Computed values

A Zn atom (bonded to 4 O; 3.90 Å from the defect) at an O vacancy (charge 0; the missing O was bonded to 2 In and 1 Ga; nearest metals Ga at 1.2 Å, In at 1.8 Å, In at 2.6 Å, Ga at 3.3 Å and Zn at 3.6 Å) in low-density a-InGaZnO₄ model with ρ = 5.53 g·cm⁻³ was studied in r2SCAN meta-GGA (remark: such values missed their lab check; a learned potential made the glass), where its quadrupole coupling C_Q of ⁶⁷Zn equals 14.2 MHz and its field-gradient asymmetry η equals 0.80.
The reaction Ir* + 2 Hhfac(g) → Ir(hfac)2(g) + H2(g) at the added Ir atom (originally bonded to 3 Ir) on Ir(111) with an adatom (1.59 nm² cell) was studied in r²SCAN+rVV10 (remark: not checked against measurements), where its overall reaction energy per atom removed equals 0.37 eV.